compound; symmetry; system; functional; remark; substitution energy E_sub [eV]
Ca₂Ni₄InSb₃; C222, orthorhombic; Ca-site Sr (Sr_Ca), 1/6 substitution; SevenNet-l3i5 (machine-learned potential); -; -0.10
Ti4Co7Ge6; Im-3m; W substituting for Ti, 1 in 8; GGA-PBEsol; -; 2.46
Y₄CS₃; I4/mmm, tetragonal; S-site I (I_S) (site 1 of 2), 1/12 substitution; r²SCAN; -; 3.70
Zn₂SnSe₄; I4̄, tetragonal; Sn-site vanadium, 1/5 substitution; PET-OMat-S (machine-learned potential); -; -0.05
CuBC4N4; P-43m; Ta substituting for Cu, 1 in 4; HSE; -; 2.25
Hf₄Nb₂TiC₇; Imm2, orthorhombic; C-site N (N_C) (site 3 of 7), 1/14 substitution; r²SCAN; -; -1.97
Ga₂AlAsSb₂; Pm, monoclinic; Ga-site Sn (Sn_Ga) (site 3 of 4), 1/8 substitution; OFR2; doubtful: it includes the strain energy of another functional's geometry; 0.98
ullmannite-type IrBiSe; -; Bi-site Pb (Pb_Bi), 1/8 substitution; LDA; doubtful; 0.57
Cd₃S₂Te; Fdd2, orthorhombic; S-site I (I_S) (site 3 of 3), 1/8 substitution; r²SCAN; -; 1.39
MgZrRuRh; P4mm; Li substituting for Mg, 1 in 8; PET-OMat-S (machine-learned potential); -; 0.93
ε-molybdic oxide; -; Mo-site Ag (Ag_Mo), 1/8 substitution; rVV10; -; 12.36
bismuth indate (BiInO₃); R3c, rhombohedral; Bi-site Ti (Ti_Bi), 1/8 substitution; HSE; -; -3.68